Computed values

SrAg2SnSe2S2 in C2, no. 5
functional: r2SCAN+rVV10
vibrational Helmholtz free energy at 50 K: 24 meV per atom
vibrational Helmholtz free energy at 100 K: 17 meV per atom
vibrational Helmholtz free energy at 200 K: -11 meV per atom
vibrational Helmholtz free energy at 298 K: -49 meV per atom
vibrational Helmholtz free energy at 600 K: -210 meV per atom
vibrational Helmholtz free energy at 1000 K: -484 meV per atom

Rh3Te8 in R-3, no. 148
functional: DFT (r2SCAN)
plasma energy ħω_p along a: 2.7 eV
Drude plasma energy ħω_p in the c direction: 1.4 eV

ZnAlPS in R3m, no. 160
functional: DFT (r2SCAN)
hole polaron coupling constant α: 0.69
Fröhlich coupling constant αe: 0.54

SrSF in Cmce, no. 64
functional: DFT (r2SCAN)
volume per atom: 20 Å3/atom